DFT results

crystal & symmetry & system & theory & result \\
\hline
Si$_{4}$VW(010) surface & Cmmm & film thickness 7.8 Å & r²SCAN & average nearest-neighbor distance ⟨d$_{NN}$⟩ 2.491 Å; film thickness (nucleus to nucleus) 6.233 Å; closest atom–atom distance 2.469 Å \\
Ba2Ni5Ge4 & C2/m & (100) surface, 5.4 Å film & GGA-PBEsol & average nearest-neighbor distance ⟨d$_{NN}$⟩ 2.458 Å; film thickness (nucleus to nucleus) 3.710 Å; closest atom–atom distance 2.299 Å \\
α-cristobalite O$_{2}$Si(100) surface & - & film thickness 5.1 Å & GGA-PBE & average nearest-neighbor distance ⟨d$_{NN}$⟩ 1.647 Å; film thickness (nucleus to nucleus) 2.171 Å; closest atom–atom distance 1.634 Å \\
C$_{2}$NbTa(11-20) surface & P-6m2 & film thickness 9.1 Å & GGA-PBEsol & average nearest-neighbor distance ⟨d$_{NN}$⟩ 2.153 Å; film thickness (nucleus to nucleus) 7.456 Å; closest atom–atom distance 2.023 Å \\
β-N$_{4}$Si$_{3}$(0001) surface & - & film thickness 7.3 Å & GGA-PBEsol & average nearest-neighbor distance ⟨d$_{NN}$⟩ 1.681 Å; film thickness (nucleus to nucleus) 6.395 Å; closest atom–atom distance 1.609 Å \\
C$_{3}$Ta$_{2}$Zr(001) surface & Immm & film thickness 14.5 Å & GGA-PBE & average nearest-neighbor distance ⟨d$_{NN}$⟩ 2.226 Å; film thickness (nucleus to nucleus) 12.98 Å; closest atom–atom distance 2.120 Å \\
CPb$_{3}$Si$_{2}$(100) surface & I-4m2 & film thickness 6.2 Å & DFT-LDA & average nearest-neighbor distance ⟨d$_{NN}$⟩ 2.398 Å; film thickness (nucleus to nucleus) 5.380 Å; closest atom–atom distance 1.266 Å \\
HfSi$_{4}$Ti(110) surface & F222 & film thickness 8.5 Å & GGA-PBE & average nearest-neighbor distance ⟨d$_{NN}$⟩ 2.540 Å; film thickness (nucleus to nucleus) 7.723 Å; closest atom–atom distance 2.453 Å \\
anatase IrO$_{2}$(001) surface & I4$_{1}$/amd & film thickness 7.2 Å & GGA-PBEsol & average nearest-neighbor distance ⟨d$_{NN}$⟩ 1.965 Å; film thickness (nucleus to nucleus) 5.303 Å; closest atom–atom distance 1.958 Å \\
CaTe & - & film, in (110) orientation,, ca. 9 Å thick, outermost calcium exchanged for cadmium & GGA-PBEsol & average nearest-neighbor distance ⟨d$_{NN}$⟩ 2.926 Å; vertical distance between the top and bottom atoms 6.984 Å; nearest-neighbour separation between a substitutional atom and the host film 2.843 Å \\
Al$_{3}$AsP$_{2}$(100) surface & I-4m2 & film thickness 7.9 Å & GGA-PBE & average nearest-neighbor distance ⟨d$_{NN}$⟩ 2.372 Å; film thickness (nucleus to nucleus) 6.429 Å; closest atom–atom distance 2.347 Å \\
Y4AgHg2In & R-3m & (11-20) surface, 7.8 Å film & r²SCAN & average nearest-neighbor distance ⟨d$_{NN}$⟩ 3.132 Å; film thickness (nucleus to nucleus) 5.764 Å; closest atom–atom distance 2.986 Å \\
Cd(001) surface & Fm-3m & film thickness 13.5 Å & GGA-PBE & average nearest-neighbor distance ⟨d$_{NN}$⟩ 3.179 Å; film thickness (nucleus to nucleus) 11.42 Å; closest atom–atom distance 3.173 Å \\
3R-MoSe$_{2}$ & - & 2D slab, thickness 1 layer & rev-vdW-DF2 & average nearest-neighbor distance ⟨d$_{NN}$⟩ 2.537 Å; vertical distance between the top and bottom atoms 3.353 Å; lattice constant a 3.299 Å \\
C$_{2}$HfSi(10-10) surface & P6$_{3}$mc & film thickness 11.7 Å & GGA-PBE & average nearest-neighbor distance ⟨d$_{NN}$⟩ 1.932 Å; film thickness (nucleus to nucleus) 10.26 Å; closest atom–atom distance 1.758 Å \\
TaNbSb2 & Imm2 & (010) surface, 9.3 Å film & GGA-PBEsol & average nearest-neighbor distance ⟨d$_{NN}$⟩ 2.751 Å; film thickness (nucleus to nucleus) 7.824 Å; closest atom–atom distance 2.600 Å \\